First-principles data

## B1 magnesium telluride, neutral Te vacancy, 54-atom cell, Te-rich
PBE+D3 results
remark: doubtful: it includes the strain energy of another functional's geometry
formation energy: 2.22 eV

## In5SbPAs3 (P1)
RPBE results
remark: doubtful: it includes the strain energy of another functional's geometry
mixing enthalpy with respect to C2 In5P2As3 and C2 In5Sb2As3: 5.768 meV atom⁻¹

## Mo (Im-3m), (110) surface, 6.7 Å film
optB86b-vdW results
remark: doubtful: it includes the strain energy of another functional's geometry
surface energy per unit area: 3.30 J m⁻²
observed: Mo (bcc, Im-3m): mean surface energy = 2.2 J/m²

## In2AlSb3 (P3m1)
LDA results
cell volume per atom: 31.5 Å3/atom